Calculations on SrCaNi8Sn4 (I422) with r2SCAN yield a mean atomic volume of 16.6 Å³/atom.
Calculations on VNi7 (Fm-3m) (+3% biaxial strain in the (001) plane) with AM05+SOC yield a near-Fermi-level density of states (DOS, window half-width ≈ 0.2 eV) of 1.306 states/eV per atom, a maximum spin magnetic moment on a single atom of 0.520 Bohr magnetons and a magnitude of the largest atomic orbital magnetic moment of 0.066 Bohr magnetons.
With PET-OMAD-S (machine-learned potential), we obtain for trigonal Sn4Cd2Se5Te (P3m1) a C44 of 26.01 GPa, a VRH Poisson's ratio of 0.333, a longitudinal sound velocity vl (polycrystalline) of 3.521 km s⁻¹, a S-wave velocity of the polycrystalline material of 1.761 km s⁻¹ and a Debye characteristic temperature from elastic data of 199.3 K.
With PBEsol, we obtain for orthorhombic uranium vanadium carbide (UVC2) (Pnma) (+1.5% axial strain in the [001] direction) a calculated band gap Eg of 0.00 eV.
Calculations on B19 AuTi (+0.75% axial strain in the [010] direction) with PET-OMat-S (machine-learned potential) yield a strain energy of 0.160 meV per atom and a σ (uniaxial, tension positive) of 0.421 GPa.
Calculations on Nb2MoSe4Te2 (P3m1) with MS2 (remark: doubtful: it includes the strain energy of another functional's geometry) yield a ΔHf of -0.68 eV per atom.
With PBEsol, we obtain for MgCdHg2Se4 (R3m) a C44 of 12.66 GPa, a VRH Poisson's ratio of 0.369, a longitudinal sound velocity vl (polycrystalline) of 3.322 km s⁻¹, a S-wave velocity of the polycrystalline material of 1.514 km s⁻¹ and a Debye characteristic temperature from elastic data of 167.1 K.
With MACE-MPA-0 (machine-learned potential), we obtain for trigonal Zn5Hg3S5Se3 (P3m1) a minimum optical phonon frequency ω_min at the Γ point (imaginary modes negative) of 14.21 cm⁻¹.
With HSE06+D3(BJ), we obtain for orthorhombic C14H9I (Pnma) (external pressure of 3 GPa) (remark: doubtful) a harmonic mean of the directional hole effective masses of 2.073 m0.
Calculations on rhombohedral lutetium indium selenide (LuInSe2) (R3m) with SCAN (remark: doubtful: it includes the strain energy of another functional's geometry) yield a ΔHf of -1.37 eV per atom.
Calculations on monoclinic GaIn3TeSe2S (P2/m) with M06-SX yield a calculated Eg (direct) of 1.331 eV.
Calculations on trigonal SnGe5Se5Te (P3m1) with PET-MAD-S 1.6 (machine-learned potential) yield a ΔHf of -0.17 eV per atom.